Simulation summary

amorphous InGaZnO4 with a low mass density of 5.53 g cm⁻³, In atom (bonded to 5 O; 2.99 Å from the defect) at interstitial H (charge +1; as a hydroxyl; nearest metals In at 2.6 Å, Ga at 2.6 Å, In at 3.0 Å, Ga at 3.0 Å and Zn at 3.5 Å) / HSE06 on r2SCAN geometries (remark: such values missed their lab check, which had only other elements; a learned potential made the glass; includes a lasting rearrangement of the glass) / nuclear quadrupole interaction constant C_Q(¹¹⁵In): -280 MHz